Calculated properties

PET-OMat-S (machine-learned potential) predicts that AlTi in No. 187 (biaxial ε_∥ = +1.6%, (11-20) plane) (remark: without LO-TO splitting) has a highest-frequency Γ mode without LO–TO splitting of 317 1/cm.

HSE06@PBE predicts that Pb2MoO5 in C2/m (+1% uniaxial strain along [100]) has a theoretical minimum direct band gap of 4.227 eV.

LDA gives SnAgCoMn in No. 216 (-1.6% uniaxial strain parallel to [111]) an atomic volume of 14.4 Å³/atom.

PET-OMAD-S+D3(BJ) (machine-learned potential) predicts that VTaLiNaO6 in No. 146 (biaxial ε_∥ = +1.2%, (11-20) plane) has an atomic volume of 10.5 Å³/atom.

r2SCAN gives In4YN5 in No. 87 (biaxial ε_∥ = -0.75%, (001) plane) a direction-averaged hole mass m_h (harmonic mean) of 0.594 mₑ, a strain energy of 1.663 meV/atom and a mean biaxial stress (tension positive) of -2.532 GPa.

r2SCAN gives NbVC in No. 156 a formation energy of -0.55 eV per atom.

PBEsol predicts that an isolated sheet of TiCoO2Br2 (remark: doubtful) has a vacuum work function of 5.73 eV.

PBE gives Ge2ZrTiO6 in P4mm a calculated density of 4.558 g/cc, an avg. NN distance r_NN of 1.961 Å, a lattice parameter a of 5.468 Å, a lattice parameter c of 4.634 Å and a mean distance between the germanium site and the 12 closest atoms of 2.817 Å.

PBE gives NbHfSr2O6 in No. 123 a calculated density of 6.517 g/cc, an avg. NN distance r_NN of 2.211 Å, a lattice parameter a of 4.102 Å, a lattice parameter c of 8.219 Å and a mean distance between the hafnium site and the 6 closest atoms of 2.061 Å.

PBE0 predicts that Pb6SSe5 in No. 10 has a theoretical minimum direct band gap of 1.512 eV.

LDA gives ordered TiS1.5Te0.5 in No. 156 (biaxial ε_∥ = -1%, (0001) plane) an average DOS within approximately ±0.2 eV of the Fermi level of 0.685 states/eV per atom.

r2SCAN gives VTa2C3 in No. 71 a calculated density of 11.80 g/cc, an avg. NN distance r_NN of 2.170 Å, a lattice parameter a of 3.100 Å, a lattice constant b of 4.390 Å, a lattice parameter c of 9.284 Å and a mean distance between the vanadium site and the 6 closest atoms of 2.174 Å.

PBE predicts that ZnK4PAs in No. 160 has a theoretical VBM–CBM gap of 0.88 eV.

PBEsol predicts that PbSnO2Te in I4mm has an atomic volume of 19.3 Å³/atom.

PBEsol gives FeMnGe in No. 194 (biaxial ε_∥ = -0.5%, (0001) plane) an average DOS within approximately ±0.2 eV of the Fermi level of 0.810 states/eV per atom, a spin polarization P close to the Fermi level of -3.63 %, a highest spin moment of any atom of 2.196 Bohr magnetons, a strain energy of 0.953 meV/atom and a mean biaxial stress (tension positive) of -2.683 GPa.

PBE gives CuAl in No. 59 (biaxial ε_∥ = +3.6%, (010) plane) (remark: doubtful) a strain energy of 13.54 meV/atom.

LDA predicts that CoFe6Mn in No. 139 has an average DOS within approximately ±0.4 eV of the Fermi level of 1.203 states/eV per atom, a spin polarization P close to the Fermi level of 23.11 % and a highest spin moment of any atom of 2.162 Bohr magnetons.

MACE-MPA-0+D3(BJ) (machine-learned potential) predicts that 2H delafossite GaCuO2 (under biaxial strain of +1.6% in the (0001) plane, other dimensions fixed) has a lowest Γ-point phonon frequency excluding acoustic modes (imaginary reported as negative) of 45.13 1/cm.

PBE+D3 predicts that SrK2H2Br2 in No. 123 (remark: doubtful: it includes the strain energy of another functional's geometry) has a formation energy of -1.24 eV per atom.

PBEsol predicts that L12 Ni3Pt in No. 221 has an average DOS within approximately ±0.2 eV of the Fermi level of 1.666 states/eV per atom, a ⟨v_F⟩ of 2.510 10⁵ m/s, a spin polarization P close to the Fermi level of -66.16 % and a highest spin moment of any atom of 0.730 Bohr magnetons.

PBE gives AgAuNi2 in No. 12 (spins antiparallel between neighbouring (001) planes) an average DOS within approximately ±0.4 eV of the Fermi level of 1.176 states/eV per atom, a highest spin moment of any atom of 0.000 Bohr magnetons and an E − E(FM start) of 8.44 meV per Ni atom.

r2SCAN+rVV10 gives TiAs in No. 225 an elastic stiffness constant C44 of 49.40 GPa, a Poisson's ratio from the Hill-averaged bulk and shear moduli of 0.259, an isotropic aggregate V_P of 6.171 km s⁻¹, a polycrystalline shear wave velocity of 3.519 km s⁻¹ and a θ_D from elastic constants of 450.8 K.

PBEsol gives anhydrite (CaSO4) in Cmcm (-3% biaxial strain in the (010) plane) a lattice parameter a of 6.784 Å, a lattice constant b of 6.288 Å, a lattice parameter c of 6.793 Å, a calculated density of 3.121 g/cc, an avg. NN distance r_NN of 1.609 Å and a shortest center-to-vertex distance in the S coordination polyhedron of 1.480 Å. In experiments on CaSO4 (oC24, Cmcm), a = 6.24 Å (on the paper's own axes). In experiments on unstrained CaSO4 (orthorhombic, Cmcm), the density is 2.96 g/cm³ (298 K).

PBE predicts that Ti3Se2O4 in No. 5 (biaxial ε_∥ = -3%, (001) plane) has a theoretical minimum direct band gap of 1.438 eV.